Fm-3m Pd(100) on P4/nmm ZrSiS(001) / r2SCAN+rVV10 / separation work: 2.18 J/m² / shortest nearest-neighbor distance across the interface: 2.21 Å / work function of Pd minus that of ZrSiS: 0.29 eV
Sn (100)–rock salt-type HfN (001) interface / r2SCAN+rVV10 / ideal work of separation (W_sep): 1.91 J/m² / min(W_sep, 2γ_metal): 1.19 J/m² / contact angle: 0 degrees / equilibrium interface separation deq: 2.64 Å
cubic ZnTe (110) on top of cubic Bi₂Sn₂O₇ (110) / r2SCAN+rVV10 / separation work: 0.39 J/m² / shortest nearest-neighbor distance across the interface: 1.97 Å / interface dipole barrier: 1.03 eV
orthorhombic Sb₂Se₃ (101) on top of tetragonal PbClF (001) / r2SCAN+rVV10 / separation work: 0.24 J/m² / shortest nearest-neighbor distance across the interface: 3.29 Å / interface dipole barrier: -0.26 eV